We ran PET-OMat-S (machine-learned potential) on the (100) surface of D0a NbNi3 (6.3 Å film) and found that its surface energy per unit area is 2.23 J/m².

When the (010) surface of monoclinic GeSi2N4 [P2_1/m, monoclinic] (7.4 Å film) is calculated with PBE (remark: doubtful: it includes the strain energy of another functional's geometry), the surface energy per unit area is 2.38 J/m².

We ran r2SCAN+rVV10 on the (10-10) surface of rhombohedral Ti2CN [R-3m, rhombohedral] (4.4 Å film) (remark: doubtful: it includes the strain energy of another functional's geometry) and found that its surface energy per unit area is 4.28 J/m².

When the (11-20) surface of Hg2Zn2Se2TeS [R3m] (6.4 Å film) is calculated with PET-OMAD-S (machine-learned potential), the surface energy per unit area is 0.23 J/m².

When the (001) surface of monoclinic Au4Ag [C2/m, monoclinic] (12.3 Å film) is calculated with PBE+D3 (remark: doubtful: it includes the strain energy of another functional's geometry), the surface energy per unit area is 1.56 J/m².

We ran PBE on the (100) surface of tetragonal CaNi2Ge2 [I4/mmm, tetragonal] (6.1 Å film) (remark: doubtful: it includes the strain energy of another functional's geometry) and found that its surface energy per unit area is 1.33 J/m².

We ran vdW-DF-cx on the (11-20) surface of rhombohedral AgCrS2 [R3m, rhombohedral] (6.9 Å film) (remark: doubtful: it includes the strain energy of another functional's geometry) and found that its surface energy per unit area is 0.94 J/m².

When the (001) surface of alpha-NaVO3 [C2/c, monoclinic] (5.5 Å film) is calculated with PBE (remark: doubtful: it includes the strain energy of another functional's geometry), the surface energy per unit area is 0.40 J/m².